Calculated properties

[DFT (PBEsol)] Zr₃NbBi [No. 12], (100) face, 10.9 Å thick: E_surf = 1.7 J m⁻²
[r2SCAN+SOC] TiNb₄Ge₃ [No. 140], (101) face, 11.2 Å thick: D(E) averaged from about 0.2 eV below to about 0.2 eV above EF = 0.624 states/eV per atom
[DFT (r2SCAN)] NaCaVO₄ [No. 63]: calculated largest Eg near the Fermi energy = 4.086 eV, calculated HOMO-LUMO energy gap ΔEHL = 4.086 eV
[DFT-LDA] SnSi2Ge3 [Cmc21], (110) surface, 7.9 Å film, hydrogen-capped: EA = 3.1 eV
[hybrid DFT (HSE06)] Ba₃Ti₂SnO₉ [No. 164], neutral missing O atom (next to 2 Ti), calculated in a cell of 30 atoms (remark: doubtful: the moment doesn't fit the electron count, so bands are partly filled on this k-mesh): calculated largest Eg near the Fermi energy = 2.177 eV, calculated HOMO-LUMO energy gap ΔEHL = 0.000 eV, net spin magnetic moment per cell = 1.5 μB, maximum atom-resolved spin moment = 0.244 μB
[evGW@r2SCAN] SbIn3S6 [P21/m] (remark: doubtful: the step to a band edge, which was taken from another method's bands, may not hold here): calculated band gap = 2.6 eV
[r2SCAN+SOC] La5IrGa2 [Pbam]: D(E) averaged from about 0.4 eV below to about 0.4 eV above EF = 0.973 states/eV per atom
[DFT (r2SCAN)] Mg₃La₄Co₂ [No. 10], neutral missing La atom (15-fold site), 36-atom supercell, referenced to the pure elements: defect formation enthalpy ΔHf = 2.4 eV